TlAlSiTe4 (P2) by HSEsol -> formation energy -0.27 eV/atom
KFeGeO4 (Cc) by r2SCAN+U -> formation energy -1.90 eV/atom
YFe6Ge6 (P6/mmm) by DFT-r2SCAN -> formation energy -0.21 eV/atom
Nb3Ni2Os7 (P4/mmm) by DFT-r2SCAN -> formation energy -0.14 eV/atom